Calculations on Ag18TcOI4F16 (P2/m) with r2SCAN meta-GGA yield a ΔH_f of -1.0 eV per atom.
Calculations on Ni2HfRe3O12 (Cmmm) with r2SCAN meta-GGA yield a magnetic moment of 0.1 μB/atom.
Calculations on molybdenum monocarbide (#105) with r2SCAN meta-GGA yield a bulk modulus B of 367 GPa.
With r²SCAN+rVV10, we obtain for Cs3AsS4 (Pnma) a theoretical energy band gap of 2.7 eV.
With r2SCAN meta-GGA, we obtain for Mg1 O8 Ta2 Zr1 (#15) a crystal density of 7.28 g cm⁻³, an energy above the lowest-energy combination of other phases of 1 meV per atom and a crystal binding energy relative to isolated atoms of 7.13 eV per atom.
Calculations on the (001) surface plane of Co1 Ge1 Pr1 (#129) (spin polarization neglected) with r2SCAN meta-GGA yield a surface energy of 0.5 J/m2.
Calculations on Ni4 Pt2 W3 (#11) with r2SCAN meta-GGA yield a rigidity modulus of 102 GPa and a Young's modulus E of 274 GPa.
With r2SCAN meta-GGA, we obtain for rock-salt cadmium monosulfide (#225) a high-frequency dielectric constant ε_∞ (r2SCAN) of 7.75. As measured, CdS (wurtzite, P63mc) has an electronic permittivity of 5.31.
With r2SCAN meta-GGA, we obtain for Al1 Ge7 (#215) a rigidity modulus of 29 GPa and a Young's modulus E of 76 GPa.
Calculations on S6 Sr2 Ti1 Zr1 (#14) with r²SCAN+rVV10 yield a volume per atom of 22 Å^3/atom.
Calculations on Ba1 Cs5 K3 O9 Ti2 (#2) with r2SCAN meta-GGA yield a volume per atom of 23 Å^3/atom.
Calculations on Br3 Ga1 Ni6 Te8 (#164) with r²SCAN+rVV10 yield a volume per atom of 26 Å^3/atom.
Calculations on Ge5 Sb1 Y8 (#82) with r²SCAN+rVV10 yield a rigidity modulus of 43 GPa and a Young's modulus E of 108 GPa.
With r²SCAN+rVV10, we obtain for the (121) surface plane of In2 P4 Si1 Zn1 (#82) a surface energy of 1.0 J/m2.
Calculations on Al1 As1 Ni1 O5 (#62) with r²SCAN+U yield a maximum local magnetic moment of 1.70 Bohr magnetons, a magnetisation μ_0M of 0.00 T and an energetic preference for ferromagnetism over the lowest-lying alternative ordering of -2 meV per magnetic atom.
With r2SCAN meta-GGA, we obtain for Al1 La1 O6 W1 (#163) a bulk modulus B of 153 GPa.
Calculations on Li5 Na1 O3 (#129) with r2SCAN meta-GGA yield a bulk modulus B of 81 GPa.
With r2SCAN meta-GGA, we obtain for orthorhombic triiron boride (#62) a crystal density of 7.45 g cm⁻³, an energy above the lowest-energy combination of other phases of 21 meV per atom, a crystal binding energy relative to isolated atoms of 5.21 eV per atom and a Fermi-level density of states of 0.43 per eV per atom. Measurements on Fe3B (tetragonal, I-4) find a density of 7.3 g/cm³.
With r²SCAN+rVV10, we obtain for SrTeSe2 (P-421m) a rigidity modulus of 26 GPa and a Young's modulus E of 64 GPa.
With r²SCAN+rVV10, we obtain for O1 Se1 Zr1 (#129) a ΔH_f of -2.7 eV per atom.
With the study of doping limits (r²SCAN, against HSE06's band edges), we obtain for Cu1 Ge1 K1 S3 (#17) a p-type doping limit above the VBM of 0.21 eV and an n-type doping limit below the conduction band minimum of 0.73 eV.
With r2SCAN meta-GGA, we obtain for In2 Mg9 O12 (#12) a bulk modulus B of 152 GPa.
Calculations on Sn2Ta2O7 (P21/c) with r2SCAN meta-GGA yield a theoretical minimum vertical gap between the valence and conduction bands of 3.11 eV.
With the study of adsorption in HSE06 (starting from r²SCAN+rVV10's structures), we obtain for the (101) surface plane of Al2 Hg1 S4 (#112) (slab: large) a HSE06 adsorption energy of CO of -0.65 eV.
With r2SCAN meta-GGA, we obtain for As8 B48 Ni1 (#8) a ΔH_f of -0.2 eV per atom.
With r2SCAN meta-GGA, we obtain for Hf2 N2 Po1 (#115) a magnetic moment of 0.0 μB/atom.
With r2SCAN meta-GGA, we obtain for Ba3 Hf2 N28 Si16 Y2 (#156) a rigidity modulus of 125 GPa and a Young's modulus E of 309 GPa.
With r2SCAN meta-GGA, we obtain for Ge1 Hf2 Ru4 Sn1 (#123) a crystal density of 12.58 g cm⁻³, an energy above the lowest-energy combination of other phases of 13 meV per atom and a crystal binding energy relative to isolated atoms of 6.31 eV per atom.
With r2SCAN meta-GGA, we obtain for B4 Re1 U1 (#47) a magnetic moment of 0.0 μB/atom.
With r²SCAN+rVV10, we obtain for Pt2 Ra4 Se1 (#166) a ΔH_f of -1.0 eV per atom.
Calculations on Bi4 Pb3 Pd3 (#83) with r2SCAN meta-GGA yield a volume per atom of 26 Å^3/atom.
Calculations on Co3 Fe1 Sn2 Ti2 (#224) with r2SCAN meta-GGA yield a magnetic moment of 0.4 μB/atom.